Computed values

## AsNO (I212121), on the lattice of PNO
HSEsol results
calculated Eg^dir: 5.000 eV

## cesium hexachloroplumbate(IV) (Cs2PbCl6) (P-3m1, No. 164)
r2SCAN meta-GGA results
remark: without LO-TO splitting
highest optical phonon frequency at Γ: 267 cm⁻¹